First-principles data

According to LDA, BaCu2O3 in Cmmm has a calculated E_gap of 0.00 eV.
According to r2SCAN, AlCo2GeMn2Ti2 in P-4m2 (remark: doubtful) has a magnetization M of 0.98 μ_B/atom.